Computed values

When rhombohedral TaLi7O6 (R3) (-1.2% [0001] uniaxial strain) is calculated with DFT (PBEsol), the lowest optical phonon at the zone centre (negative if imaginary) is 179.2 cm⁻¹, the mean electronic relative permittivity is 3.482, the long-wavelength refractive index (mean over directions) is 1.866 and the birefringence (extraordinary less ordinary index) is 0.034.

We ran PET-OMat-S (machine-learned potential) on α′-gallium(III) sulfide (Cc) and found that its lowest optical phonon at the zone centre (negative if imaginary) is 76.37 cm⁻¹.

We ran DFT (PBEsol) on cubic NbBa2LiO6 (Fm-3m) and found that its lowest optical phonon at the zone centre (negative if imaginary) is 107.0 cm⁻¹.

When HfCuGeSi (P4/nmm) is calculated with SevenNet-l3i5 (machine-learned potential), the lowest optical phonon at the zone centre (negative if imaginary) is 82.80 cm⁻¹.

We ran rVV10 on orthorhombic SnHgSe (Cmme) (+2% biaxial strain parallel to (001), zero out-of-plane strain) and found that its lowest optical phonon at the zone centre (negative if imaginary) is -60.73 cm⁻¹.

We ran DFT (PBEsol) on orthorhombic In3PAsBi (Imm2) and found that its lowest optical phonon at the zone centre (negative if imaginary) is 27.04 cm⁻¹, its mean lattice thermal conductivity at 300 K is 3.767 W/(m K) and its mean lattice thermal conductivity at 300 K with a single isotope of each element is 3.769 W/(m K).

When Ba2CN2Br2 (C2/m) (-1.5% biaxial strain in the (001) plane) is calculated with r²SCAN+D4, the lowest optical phonon at the zone centre (negative if imaginary) is 60.61 cm⁻¹, the mean electronic relative permittivity is 3.212 and the long-wavelength refractive index (mean over directions) is 1.792.

We ran HSE06 hybrid DFT on Ti2ZnGa (P4/mmm) and found that its lowest optical phonon at the zone centre (negative if imaginary) is 162.6 cm⁻¹.

When monoclinic ZrLiCsBr4Cl2 (C2) is calculated with PET-MAD-S 1.6 (machine-learned potential), the lowest optical phonon at the zone centre (negative if imaginary) is 26.73 cm⁻¹.

We ran optPBE-vdW on MgLaGe2 (P4/mmm) (on the lattice of MgLaSn2) and found that its lowest optical phonon at the zone centre (negative if imaginary) is -63.13 cm⁻¹.

We ran r2SCAN meta-GGA on tetragonal Ba2SeTe (P4/mmm) and found that its lowest optical phonon at the zone centre (negative if imaginary) is 46.46 cm⁻¹, its mean lattice thermal conductivity at 300 K is 3.342 W/(m K), its lattice thermal conductivity across the c axis at 300 K is 3.426 W/(m K), its lattice thermal conductivity along the c axis at 300 K is 3.175 W/(m K) and its mean lattice thermal conductivity at 300 K with a single isotope of each element is 3.386 W/(m K).

We ran HSE06 hybrid DFT on hexagonal PtRhTa (P63/mmc) and found that its lowest optical phonon at the zone centre (negative if imaginary) is 65.52 cm⁻¹.